Task: estimate the evGW0 from r²SCAN result for rhombohedral CsGeCl₃.
Answer: minimum direct band gap (evGW0) 3.55 eV

Q: What does evGW0 from r²SCAN give for tetragonal RbLiF₂ (I4̄2d, no. 122)?
A: The minimum direct band gap (evGW0) is 11.62 eV.

Task: estimate the evGW0 from r²SCAN result for monoclinic Na₂TiO₃ (C2/m, no. 12).
Answer: minimum direct band gap (evGW0) 6.09 eV

Task: estimate the evGW0 from r²SCAN result for orthorhombic CsTaSeF₄ (Ama2, no. 40).
Answer: minimum direct band gap (evGW0) 3.86 eV

Q: What does evGW0 from r²SCAN give for orthorhombic Rb₄MgZnO₄ (I222, no. 23)?
A: The minimum direct band gap (evGW0) is 5.19 eV.

Experimentally, Ga2O3 (C2/m) has a smallest direct gap of 4.9 eV (β, ARPES).
Q: What does evGW0 from r²SCAN give for beta-Ga2O3 (C2/m)?
A: The minimum direct band gap (evGW0) is 5.29 eV.

Q: What does evGW0 from PBE give for Na4InBr5 (I4/mmm)?
A: The minimum direct band gap (evGW0) is 2.60 eV.

Task: estimate the evGW0 from PBE result for rhombohedral KGeBr₃ (R3c, no. 161).
Answer: minimum direct band gap (evGW0) 3.22 eV